compound & case & functional & remark & result \\
\hline
clean W(110) surface & MoCl5 adsorbed on a full inhibitor layer of butylamine (bound by BuNH2 → C4H10N* + ½ H2; 6.1 per nm²), 1.48 nm² supercell & r²SCAN+rVV10 & not checked against measurements; the adsorbed precursor is ionized, so this holds only at about one per cell & molecular ΔE_ads (negative for binding) -1.61 eV \\
unsupported (100) nanosheet comprising 4 cationic layers of orthorhombic Pca21-HfO₂ & polar along c, each face carrying 2 × 2 F in place of 2 O per 25 Å² & r²SCAN+rVV10 & the same calculation in HSE06 missed its lab check; the k-mesh can miss a band edge & E_vac − E_VBM(bulk) averaged over both surfaces 9.48 eV \\
exit-channel complex of the gas-phase ZrF₄ + AlH₃ → ZrHF₃ + AlH₂F ligand exchange & S = 0 & ωB97X-D3(BJ) & - & entropy minus the summed entropies of the isolated reactants, all at 1 bar and 298 K -130.6 J/(mol K); F–Al bond length (additional bond between the reactants) 1.83 Å; order of the additional fluorine-aluminum bond between the two reacting species from Mayer analysis 0.57; Hirshfeld charge of the first reactant fragment -0.01 e \\
In-Ga-Zn oxide (amorphous, 2:1:1 metal atomic ratio) & O atom (bonded to 1 In, 1 Ga and 2 Zn at 1.87 to 2.18 Å), defect-free, melt-quenched sample 1 & r2SCAN & such values missed their lab check; a learned potential made the glass & ¹⁷O quadrupole coupling constant (C_Q) -1.87 MHz; asymmetry η_Q of the quadrupole coupling tensor 0.75 \\
adsorbate-free Si(100) with p(2×2) dimer buckling & GeH4 adsorbed, in-plane cell area 1.18 nm², pressure of the gas 10 Pa & transition-state theory on HSE06-D3(BJ)//r²SCAN+rVV10 & not checked against measurements & log10 of the equilibrium fractional coverage of the molecular (non-dissociated) precursor state at 250 °C, ignoring its reactions -5.4 \\
gas-phase reaction B(OiPr)3 + HF → BF(OiPr)2 + iPrOH & - & transition-state theory on r²SCAN-D4//PBE0-D3(BJ) & not checked against measurements; the barrier from the reactants' complex may be much higher & decadic logarithm of the rate per molecule (s⁻¹) at T = 200 °C with 100 Pa of the co-reactant -3.3; decadic logarithm of the rate per molecule (s⁻¹) at T = 300 °C with 100 Pa of the co-reactant -2.3; decadic logarithm of the rate per molecule (s⁻¹) at T = 400 °C with 100 Pa of the co-reactant -1.5 \\
fcc copper & diffusion of copper-site chromium via copper vacancies, path: the lowest for long-range travel & PBEsol & - & migration barrier 0.74 eV \\
amorphous In-Ga-Zn oxide (In:Ga:Zn = 2:3:1) & In atom (neighbours O at 2.07, 2.07, 2.16, 2.19 and 2.26 Å; nearest metal Ga at 3.02 Å; 2.3 Å from the defect) at an O vacancy (charge +1; the missing O was bonded to 1 In and 2 Ga; nearest metals Ga at 1.8 Å, In at 2.3 Å, Ga at 2.6 Å, Ga at 3.4 Å and Ga at 3.8 Å) & LAK on r²SCAN geometries & a learned potential made the glass; this form is never the stable one in HSE06 & s-projected atomic spin population (PAW sphere) 0.011 electrons; l = 1 projected spin population in the atom's PAW augmentation sphere 0.006 electrons; d-orbital spin population in the atom's PAW sphere 0.003 electrons \\
SiMe3Cl adsorbed on fluorinated bixbyite In2O3(111), with 3.4 bridging F per nm² & coverage 0.56 per nm², reacted: split into SiC3H9F (with F from the surface, unbound) and Cl (on In), 1 Si-Cl bond opened & r²SCAN+rVV10 & not checked against measurements; other products may be lower & adsorption energy of the reacted state relative to the gas-phase molecule (negative if exothermic) -1.99 eV \\
Al₂O₃ (amorphous, 7.2 surface OH per nm²) & surface O atom (bonded to 3 Al; accepting an H bond from O; 2.9 Å below the adsorbate-free surface's top heavy atom) beside intact adsorbed TiBr4, coverage 0.90 × 10¹⁴ cm⁻² & r²SCAN ΔSCF on r²SCAN+rVV10 geometries & its lab check passed, but had no case like this; one small patch, and a learned potential made the glass; the surface is metastable, as it has a lower form; partly dissociated, with a bond stretched by over 18%; a bond of the surface opens & BE(O 1s) relative to E_vac of the surface prior to adsorption (single-line experimental calibration) 536.05 eV; XPS chemical shift of O 1s from the substrate component 0.02 eV; initial-state part of BE(O 1s) − BE(substrate O 1s) 0.00 eV; final-state contribution to the O 1s core-level shift relative to the substrate peak 0.02 eV \\
an extra F atom in amorphous Ti42Si8N50 & in one cell, at the highest saddle of the easiest endless path, with nearby atoms Ti 2.01, Ti 2.03, Ti 2.07, N 2.30, Ti 2.49 Å away, without zero-point energy & r2SCAN & not checked against measurements; a most stable site has a host atom moved to another place, and a lower one may have been missed; for H in metallic glasses such barriers are mostly above the measured ones; a learned potential made the glass & energy barrier to diffusion E_diff 2.18 eV \\
gas-phase ligand exchange Ru(EtCp)2 + AlH3 → RuH(EtCp) + AlH2(EtCp) & - & ωB97M-V//ωB97X-D3(BJ) & - & κ_Eck at 100 °C for the highest-lying TS 1; κ_Eck at 200 °C for the highest-lying TS 1; κ_Eck at 300 °C for the highest-lying TS 1; κ_Eck at 400 °C for the highest-lying TS 1 \\
O on N's site in a stack of monoclinic HfO2(010) between TiN(001) electrodes with 7.5 more O per nm² & 4.4 Å inside the electrode from interface 1, at a site bonded to 6 Ti, 9.4×10¹³ per cm² & r2SCAN & one site in one model; not checked against measurements & E_f(E_F,electrode) relative to molecular O₂ and molecular N₂ -2.11 eV \\
a-InGaZnO₄ at a low density of 5.53 g/cm³ & O atom (neighbours Ga at 1.89 Å (which has 4 O), Zn at 1.95 Å (4 O), In at 2.18 Å (5 O), Zn at 2.21 Å (4 O); 2.48 Å from the defect) at an O vacancy holding one H (charge +1; as H on metal; the missing O was bonded to 1 Ga and 2 Zn; nearest metals Zn at 2.1 Å, Ga at 2.2 Å, Zn at 2.5 Å, Zn at 3.3 Å and Ga at 3.8 Å) & r2SCAN & such values missed their lab check; a learned potential made the glass; includes a lasting rearrangement of the glass & ¹⁷O quadrupole coupling constant (C_Q) 2.74 MHz; asymmetry η_Q of the quadrupole coupling tensor 0.79 \\
the reaction CH3N* → CH2N* + H* on Al-terminated RuAl(100) & - & rev-vdW-DF2 & this method missed its lab check & activation energy from the adsorbed reactant 0.55 eV \\
clean (100) surface of germanium with p(2×2) ordering of buckled dimers & surface Ge atom (bonded to 4 Ge, and to Hf of the adsorbate; 1.7 Å below the adsorbate-free surface's top heavy atom) beside the adsorbed product of the step Hf(NMe2)4 → Hf(NMe2)3* + NMe2*, coverage 0.78 × 10¹⁴ cm⁻² & r²SCAN on r²SCAN+rVV10 geometries & the product may have lower forms & ground-state QTAIM charge of Ge -0.22 e; Ge Bader charge (core-hole state, incl. hole charge) -0.53 e \\